Relaxed structures from a DFT study of Cu on Zn's site at the S core of the 30° Shockley partial in ZnS (F-43m)

They can include metastable forms and reference structures, such as a clean host or a free molecule. Learned potentials proposed many of the starting structures, and made any amorphous part.

The defect in the dipole's cell (CuS288Zn287, charge +2, net moment 1 μB), relaxed in r2SCAN:
576
Lattice="20.4859 -18.6917 0.9476 19.2474 18.6917 -1.1336 0 0 15.2456" pbc="T T T"
Zn 12.671 9.681 -0.466
Zn 25.894 9.753 -0.529
S 12.693 12.035 -0.464
S 25.89 12.071 -0.487
S 21.548 5.833 -0.364
Zn 17.094 6.568 -0.363
Zn 23.728 6.634 -0.425
S 17.092 8.909 -0.4
S 23.707 8.956 -0.444
Zn 19.293 9.701 -0.395
S 19.31 12.038 -0.378
Zn 14.911 12.797 -0.392
Zn 21.508 12.837 -0.407
Zn 21.615 3.509 -0.277
S 21.548 15.171 -0.344
Zn 17.179 15.935 -0.308
S 17.495 -0.414 -0.058
S 24.024 -0.401 -0.073
Zn 19.653 0.391 -0.083
Zn 26.154 0.441 -0.105
S 22.01 -3.501 0.095
Zn 17.603 -2.742 0.108
Zn 24.204 -2.739 0.114
Zn 13.145 0.372 0.05
S 15.434 -3.555 0.189
S 28.752 -3.444 0.219
Zn 15.469 -5.877 0.262
Zn 28.739 -5.829 0.304
S 13.288 -6.692 0.377
Zn 11.044 -2.909 0.517
Zn 30.993 -2.777 0.538
Zn 8.844 -5.876 0.552
S 8.832 -3.552 0.637
S 35.444 -3.548 0.623
Zn 4.496 -2.714 0.735
S 37.779 -0.414 0.746
S 4.587 -0.376 0.839
S 31.182 -0.4 0.807
Zn 35.609 0.382 0.798
Zn 2.412 0.414 0.898
Zn 8.861 0.416 0.859
S 35.748 2.711 0.981
S 9.29 2.7 1.138
Zn 4.828 3.53 1.06
Zn 31.468 3.597 1.113
S 31.445 5.893 1.183
Zn 7.116 6.611 1.212
S 10.979 -0.581 1.252
Zn 29.255 0.626 1.318
S 29.252 2.871 1.348
Zn 11.568 3.378 1.42
S 11.557 5.74 1.392
Zn 27.016 6.681 1.355
S 13.772 8.894 1.448
S 27.006 8.988 1.367
Zn 24.793 12.848 1.428
S 18.235 5.819 1.549
S 24.847 5.857 1.479
Zn 13.766 6.542 1.486
Zn 20.428 6.606 1.54
S 20.406 8.935 1.51
Zn 15.98 9.677 1.501
Zn 22.598 9.729 1.468
S 16.005 12.022 1.514
S 22.601 12.056 1.493
Zn 18.212 12.812 1.53
S 16.124 2.695 1.61
S 22.733 2.719 1.639
Zn 18.314 3.491 1.635
Zn 24.885 3.542 1.557
S 18.258 15.151 1.593
Zn 20.464 15.958 1.57
S 20.745 -0.399 1.847
S 27.323 -0.384 1.83
Zn 16.431 0.386 1.836
Zn 22.909 0.397 1.822
S 14.294 -0.471 1.898
S 23.091 -15.945 2.009
S 18.706 -3.513 2.027
S 25.357 -3.485 2.04
Zn 20.89 -2.731 1.996
Zn 18.708 -15.175 2.052
S 18.763 -12.843 2.127
S 25.378 -12.826 2.093
Zn 20.969 -12.052 2.091
S 20.987 -9.716 2.12
Zn 23.192 -8.941 2.117
S 23.186 -6.598 2.091
Zn 18.76 -5.844 2.103
Zn 25.391 -5.839 2.124
Zn 14.36 -2.8 2.102
Zn 27.567 -2.752 2.087
Zn 14.413 -12.056 2.216
S 27.624 -9.73 2.174
Zn 16.592 -8.957 2.177
S 16.569 -6.632 2.172
S 29.852 -6.615 2.225
S 14.396 -9.746 2.264
Zn 29.841 -8.984 2.268
Zn 12.186 -6.007 2.304
S 12.226 -3.706 2.31
Zn 9.964 -8.96 2.394
S 9.954 -6.646 2.442
Zn 32.076 -5.885 2.385
S 32.114 -3.523 2.446
Zn 34.355 -2.774 2.532
S 5.558 -3.517 2.632
Zn 7.746 -2.744 2.554
S 7.746 -0.406 2.708
S 34.489 -0.425 2.694
Zn 32.358 0.426 2.736
Zn 38.874 0.392 2.663
S 1.318 -0.393 2.798
Zn 5.605 0.438 2.778
Zn 34.699 3.521 2.9
S 32.484 2.736 3.003
S 5.919 2.753 2.977
Zn 8.171 3.483 3.043
S 8.216 5.822 3.13
Zn 30.346 6.669 3.105
S 10.457 8.91 3.241
Zn 28.116 3.637 3.267
S 28.138 5.925 3.25
Zn 10.447 6.548 3.28
Zn 12.669 9.677 3.345
Zn 25.898 9.759 3.284
S 12.692 12.032 3.347
S 25.899 12.077 3.319
S 11.054 -0.592 3.386
S 12.771 2.649 3.387
S 14.904 5.798 3.408
S 21.549 5.834 3.448
Zn 17.109 6.581 3.448
Zn 23.73 6.636 3.388
S 17.095 8.917 3.412
S 23.711 8.958 3.368
Zn 19.296 9.705 3.417
S 19.308 12.04 3.433
Zn 14.91 12.796 3.42
Zn 21.506 12.835 3.406
S 26.003 2.747 3.47
Zn 14.977 3.465 3.49
Zn 21.615 3.509 3.537
S 21.54 15.168 3.468
Zn 17.178 15.934 3.507
S 19.438 2.715 3.56
S 24.025 -0.399 3.747
Zn 13.188 0.373 3.743
Zn 19.639 0.392 3.743
Zn 26.155 0.441 3.711
S 17.471 -0.405 3.778
Zn 21.993 -15.163 3.918
S 22.01 -3.499 3.917
Zn 17.604 -2.734 3.93
Zn 24.205 -2.738 3.931
S 19.783 -15.965 3.951
S 22.063 -12.828 3.992
Zn 17.683 -12.057 4.044
Zn 24.275 -12.049 4
S 24.304 -9.707 4.024
Zn 19.885 -8.945 4.031
S 19.866 -6.61 4.015
S 26.526 -6.59 4.039
Zn 22.064 -5.839 3.994
S 15.431 -3.537 4.029
S 28.753 -3.445 4.029
S 15.479 -12.85 4.117
S 17.684 -9.728 4.082
Zn 26.517 -8.946 4.072
Zn 15.465 -5.864 4.085
Zn 28.74 -5.83 4.113
Zn 11.072 -2.906 4.144
Zn 13.297 -8.993 4.188
S 13.288 -6.684 4.218
S 11.079 -9.716 4.287
Zn 30.993 -2.778 4.35
Zn 8.853 -5.856 4.362
S 8.856 -3.528 4.423
S 35.443 -3.549 4.436
Zn 4.487 -2.718 4.554
S 31.183 -0.4 4.62
S 37.779 -0.415 4.566
Zn 8.903 0.394 4.564
Zn 35.609 0.381 4.613
S 4.551 -0.382 4.669
Zn 2.387 0.416 4.723
S 35.749 2.71 4.795
S 9.335 2.657 4.939
Zn 4.811 3.534 4.884
Zn 31.47 3.603 4.926
S 31.446 5.899 4.998
Zn 7.109 6.612 5.031
Zn 29.258 0.629 5.131
S 29.254 2.875 5.161
S 11.558 5.746 5.206
Zn 27.017 6.687 5.167
S 27.011 8.995 5.178
Zn 24.802 12.857 5.237
Zn 11.597 3.381 5.262
S 24.848 5.859 5.291
Zn 13.766 6.549 5.302
S 13.773 8.9 5.26
S 20.409 8.937 5.321
Zn 15.982 9.681 5.314
Zn 22.601 9.732 5.279
S 16.006 12.025 5.327
S 22.608 12.06 5.301
Zn 18.214 12.813 5.344
S 16.11 2.706 5.428
Zn 24.881 3.543 5.371
S 18.235 5.82 5.362
Zn 20.429 6.607 5.352
S 18.262 15.152 5.407
Zn 20.469 15.957 5.388
S 22.727 2.719 5.455
Zn 18.305 3.489 5.451
S 27.327 -0.383 5.643
Zn 16.323 0.382 5.648
Zn 22.897 0.397 5.638
S 14.149 -0.411 5.701
S 20.729 -0.398 5.669
S 23.078 -15.944 5.822
Zn 20.881 -2.73 5.814
Zn 18.709 -15.176 5.866
S 18.766 -12.845 5.941
S 25.371 -12.823 5.907
Zn 20.972 -12.054 5.905
S 20.99 -9.718 5.933
Zn 23.195 -8.942 5.929
S 23.19 -6.6 5.904
Zn 18.754 -5.836 5.921
Zn 25.394 -5.84 5.935
S 18.693 -3.504 5.853
S 25.36 -3.486 5.853
Zn 27.57 -2.752 5.898
Zn 14.287 -2.741 5.903
Zn 14.412 -12.043 6.036
S 27.622 -9.728 5.985
Zn 16.59 -8.941 5.996
S 16.56 -6.615 5.999
S 29.852 -6.613 6.036
S 14.393 -9.729 6.094
Zn 29.839 -8.98 6.08
Zn 12.162 -5.879 6.105
S 12.131 -3.567 6.076
Zn 9.967 -8.939 6.203
S 9.956 -6.625 6.25
Zn 32.077 -5.885 6.196
S 32.115 -3.523 6.258
Zn 34.355 -2.774 6.345
S 5.582 -3.51 6.433
Zn 7.778 -2.71 6.36
S 7.825 -0.387 6.459
S 34.489 -0.425 6.508
Zn 32.359 0.428 6.548
Zn 38.88 0.39 6.485
S 1.324 -0.395 6.631
Zn 5.676 0.419 6.559
Zn 34.7 3.523 6.712
S 5.929 2.747 6.775
S 32.485 2.738 6.815
Zn 8.184 3.458 6.844
S 8.22 5.811 6.93
Zn 30.348 6.686 6.916
Zn 28.116 3.643 7.078
S 28.14 5.932 7.061
Zn 10.443 6.556 7.093
S 10.456 8.917 7.051
Zn 25.896 9.758 7.095
S 25.894 12.074 7.131
S 12.76 2.68 7.229
S 14.906 5.808 7.221
Zn 23.726 6.634 7.2
S 17.099 8.922 7.223
S 23.709 8.956 7.179
Zn 12.669 9.68 7.159
Zn 19.3 9.709 7.228
S 12.693 12.035 7.159
S 19.316 12.044 7.244
Zn 14.911 12.798 7.233
Zn 21.516 12.84 7.216
S 26.005 2.748 7.28
Zn 14.959 3.473 7.311
S 21.545 5.83 7.261
Zn 17.109 6.585 7.26
S 21.563 15.174 7.279
Zn 17.181 15.934 7.321
S 10.936 -0.531 7.418
S 19.418 2.713 7.379
Zn 21.6 3.504 7.352
Zn 26.155 0.443 7.521
S 17.402 -0.392 7.589
S 24.025 -0.401 7.556
Zn 12.988 0.362 7.61
Zn 19.586 0.387 7.552
Zn 21.992 -15.166 7.736
S 22.011 -3.502 7.727
Zn 17.556 -2.722 7.743
Zn 24.205 -2.739 7.742
S 19.783 -15.967 7.765
S 22.065 -12.831 7.806
Zn 24.275 -12.05 7.817
S 24.306 -9.707 7.837
Zn 19.888 -8.946 7.842
S 19.868 -6.612 7.824
S 26.528 -6.588 7.85
Zn 22.066 -5.841 7.805
S 15.367 -3.491 7.838
S 28.754 -3.444 7.84
S 15.481 -12.847 7.929
Zn 17.685 -12.056 7.855
S 17.688 -9.727 7.892
Zn 26.518 -8.944 7.883
Zn 15.438 -5.822 7.897
Zn 28.741 -5.829 7.925
Zn 13.281 -8.928 7.998
S 13.248 -6.608 8.027
Zn 11.015 -2.716 8.004
S 11.078 -9.698 8.098
Zn 8.846 -5.851 8.17
S 8.84 -3.54 8.234
S 35.445 -3.547 8.248
Zn 30.994 -2.777 8.161
Zn 4.517 -2.714 8.359
S 31.182 -0.399 8.429
S 37.781 -0.416 8.383
Zn 9.095 0.376 8.39
Zn 35.611 0.38 8.426
S 4.623 -0.378 8.478
Zn 2.443 0.409 8.535
S 35.752 2.709 8.605
Zn 4.827 3.525 8.686
Zn 31.47 3.608 8.736
S 9.309 2.699 8.764
S 31.446 5.905 8.806
Zn 7.116 6.612 8.832
Zn 29.258 0.632 8.94
S 29.255 2.878 8.97
S 11.555 5.776 9.022
Zn 27.017 6.691 8.978
S 27.01 8.998 8.991
Zn 24.808 12.864 9.049
Zn 11.546 3.418 9.072
S 24.848 5.859 9.102
Zn 13.766 6.555 9.116
S 13.776 8.906 9.073
S 20.409 8.936 9.132
Zn 15.985 9.684 9.126
Zn 22.602 9.734 9.09
S 16.011 12.029 9.138
S 22.613 12.063 9.114
Zn 24.879 3.543 9.18
S 18.229 5.817 9.175
Zn 20.424 6.605 9.165
Zn 18.22 12.815 9.154
S 18.272 15.155 9.218
Zn 20.482 15.958 9.195
S 16.075 2.71 9.257
S 22.726 2.717 9.263
Zn 18.281 3.486 9.272
Zn 22.888 0.394 9.44
S 20.72 -0.402 9.461
S 27.328 -0.382 9.452
Zn 16.266 0.384 9.484
S 23.092 -15.948 9.631
S 18.68 -3.506 9.646
Zn 20.87 -2.733 9.617
S 14.076 -0.376 9.572
Zn 18.712 -15.178 9.68
S 25.378 -12.828 9.717
Zn 20.974 -12.056 9.718
S 20.993 -9.721 9.743
Zn 23.197 -8.944 9.742
S 23.192 -6.602 9.714
Zn 18.748 -5.837 9.724
Zn 25.396 -5.84 9.746
S 25.362 -3.487 9.663
Zn 27.571 -2.751 9.709
Zn 14.239 -2.706 9.742
S 18.769 -12.847 9.75
Zn 14.408 -12.028 9.839
S 27.624 -9.727 9.793
Zn 16.587 -8.936 9.798
S 16.553 -6.61 9.791
S 29.853 -6.61 9.848
S 14.386 -9.712 9.888
Zn 29.84 -8.978 9.894
Zn 12.132 -5.808 9.936
S 12.065 -3.486 9.944
Zn 9.967 -8.928 10.016
Zn 32.078 -5.883 10.008
S 9.947 -6.615 10.066
S 32.115 -3.521 10.069
Zn 34.355 -2.773 10.156
Zn 7.804 -2.717 10.167
S 5.598 -3.501 10.251
S 7.947 -0.386 10.28
S 34.487 -0.425 10.318
Zn 38.898 0.389 10.293
S 1.346 -0.395 10.433
Zn 5.769 0.412 10.37
Zn 32.357 0.428 10.357
Zn 34.699 3.522 10.519
S 5.935 2.745 10.586
S 32.484 2.738 10.623
Zn 8.173 3.496 10.655
S 8.221 5.841 10.744
Zn 30.347 6.684 10.726
Zn 28.116 3.642 10.888
S 28.14 5.931 10.872
Zn 10.456 6.56 10.928
S 10.458 8.925 10.866
Zn 25.895 9.759 10.906
S 25.893 12.076 10.947
S 14.895 5.798 11.037
Zn 23.725 6.634 11.01
S 17.097 8.917 11.035
S 23.709 8.956 10.991
Zn 12.67 9.684 10.972
Zn 19.298 9.706 11.038
S 12.695 12.038 10.971
Zn 14.913 12.799 11.043
Zn 21.517 12.841 11.027
S 12.676 2.68 11.072
S 26.005 2.748 11.089
Zn 14.909 3.46 11.145
S 21.545 5.83 11.072
Zn 17.1 6.578 11.073
S 19.318 12.043 11.056
S 21.568 15.175 11.091
Zn 17.183 15.935 11.128
S 19.424 2.71 11.182
Zn 21.603 3.504 11.159
Zn 26.154 0.442 11.327
S 17.424 -0.404 11.377
S 24.024 -0.402 11.358
Zn 19.599 0.384 11.35
Zn 22.004 -15.17 11.545
S 22.01 -3.503 11.528
Zn 17.555 -2.732 11.544
Zn 24.204 -2.74 11.548
Zn 12.912 0.357 11.477
S 19.792 -15.968 11.576
S 22.069 -12.834 11.618
Zn 24.28 -12.054 11.625
S 24.308 -9.711 11.649
Zn 19.888 -8.947 11.648
S 19.868 -6.614 11.625
Zn 22.065 -5.842 11.612
S 15.37 -3.51 11.633
S 15.48 -12.848 11.727
Zn 17.685 -12.058 11.661
S 17.687 -9.73 11.691
Zn 26.52 -8.947 11.694
S 26.529 -6.59 11.662
Zn 15.439 -5.836 11.698
Zn 28.741 -5.829 11.737
S 28.754 -3.444 11.652
Zn 13.279 -8.93 11.798
S 13.244 -6.61 11.823
S 11.077 -9.7 11.908
Zn 11.016 -2.721 11.914
Zn 8.846 -5.852 11.988
Zn 30.993 -2.777 11.972
S 8.84 -3.54 12.066
S 35.447 -3.546 12.058
Zn 4.523 -2.711 12.171
S 31.181 -0.399 12.24
S 37.782 -0.415 12.185
Zn 9.023 0.413 12.219
Zn 35.611 0.382 12.233
S 4.653 -0.374 12.277
Zn 2.464 0.406 12.338
S 11.06 -0.518 12.424
S 35.751 2.711 12.414
S 9.312 2.712 12.536
Zn 4.834 3.521 12.496
Zn 31.468 3.602 12.545
S 31.444 5.898 12.615
Zn 7.114 6.617 12.643
Zn 29.255 0.628 12.749
S 29.253 2.874 12.78
S 11.572 5.731 12.819
Zn 27.017 6.686 12.789
S 27.009 8.993 12.802
Cu 11.521 3.387 12.885
S 24.848 5.858 12.912
Zn 13.751 6.552 12.929
S 13.778 8.905 12.884
S 20.407 8.936 12.944
Zn 15.985 9.682 12.937
Zn 22.6 9.733 12.902
S 16.01 12.027 12.949
S 22.609 12.062 12.927
Zn 24.803 12.862 12.862
Zn 24.883 3.543 12.99
S 18.23 5.816 12.985
Zn 20.423 6.605 12.975
Zn 18.217 12.814 12.964
S 18.267 15.154 13.027
Zn 20.474 15.958 13.002
S 16.099 2.694 13.051
S 22.731 2.718 13.071
Zn 18.291 3.485 13.074
Zn 22.902 0.395 13.246
S 20.737 -0.402 13.261
S 27.324 -0.384 13.262
Zn 16.348 0.371 13.293
S 23.099 -15.95 13.446
S 18.694 -3.513 13.443
Zn 20.88 -2.733 13.421
S 14.2 -0.434 13.389
Zn 18.712 -15.177 13.487
S 25.38 -12.831 13.53
Zn 20.972 -12.055 13.525
S 23.189 -6.601 13.524
Zn 18.754 -5.844 13.528
S 25.359 -3.487 13.472
Zn 27.569 -2.752 13.52
S 18.766 -12.846 13.559
Zn 14.41 -12.046 13.642
S 20.99 -9.719 13.553
S 27.623 -9.723 13.609
Zn 16.591 -8.951 13.602
Zn 23.195 -8.943 13.551
S 16.562 -6.628 13.587
Zn 25.393 -5.841 13.557
Zn 14.289 -2.748 13.564
S 14.392 -9.734 13.679
Zn 29.84 -8.976 13.705
S 29.852 -6.609 13.661
Zn 9.967 -8.943 13.829
Zn 12.158 -5.878 13.766
Zn 32.078 -5.883 13.819
S 12.123 -3.567 13.816
S 9.952 -6.63 13.88
S 32.115 -3.521 13.88
Zn 34.355 -2.772 13.966
Zn 7.793 -2.716 13.984
S 5.591 -3.501 14.071
S 34.488 -0.424 14.127
Zn 38.889 0.391 14.095
S 1.337 -0.393 14.225
S 7.903 -0.382 14.15
Zn 5.727 0.415 14.209
Zn 32.356 0.426 14.168
Zn 34.699 3.52 14.329
S 5.947 2.747 14.402
S 32.483 2.736 14.434
Zn 8.195 3.493 14.443
Zn 30.345 6.668 14.537
S 8.226 5.833 14.555
Zn 28.116 3.636 14.7
S 28.137 5.924 14.683
Zn 10.462 6.546 14.698
S 10.461 8.911 14.674
S 12.726 2.598 14.81
S 14.892 5.774 14.843
S 26.004 2.746 14.901
Zn 14.926 3.43 14.933
S 19.439 2.713 14.988
S 19.788 -15.966 15.386
Zn 21.999 -15.167 15.352
S 22.065 -12.831 15.427
Zn 24.277 -12.051 15.433
S 19.866 -6.612 15.438
Zn 22.063 -5.84 15.423
S 15.478 -12.851 15.54
Zn 17.683 -12.059 15.472
S 17.684 -9.731 15.505
S 24.304 -9.708 15.46
Zn 19.885 -8.947 15.46
Zn 26.517 -8.945 15.507
S 26.526 -6.589 15.475
Zn 13.296 -9 15.603
S 11.077 -9.718 15.719
